Calculated properties

Within optB88-vdW//rev-vdW-DF2, the reaction cyclo[C(CHCH)CHCHCHCH]* + O* → cyclo[C(CCH)CHCHCHCH]* + OH* on Mo(110) (remark: the same calculation in rev-vdW-DF2 missed its lab check) is found to have an activation barrier from the separately adsorbed reactants of 1.85 eV. the conversion of adsorbed CH₂CC and adsorbed oxygen into adsorbed CHCC and adsorbed OH on Ru(0001) was studied in r2SCAN+rVV10//rev-vdW-DF2 (remark: the same calculation in rev-vdW-DF2 missed its lab check), where its activation barrier from the separately adsorbed reactants equals 1.89 eV.